DFT results

According to PBEsol ΔSCF on r2SCAN+rVV10 geometries, an F atom (bonded to S; F-S 1.57 Å; one of 2 alike) of intact adsorbed SF4 on a-HfO$_2$ (6.7 OH/nm²) (θ = 0.84 nm⁻²) (remark: its lab check passed, but had no case like this; one small patch, and a learned potential made the glass; less sure, as electrons probably drifted into a level that the hole pulls down) has a F 1s binding energy (referenced to the vacuum level of the adsorbate-free surface, calibrated to one measured line) of 692.75 eV.